## Mo2PdTe3Se3 [R3]
r2SCAN+rVV10 results
net magnetic moment μ: 0.44 μB per atom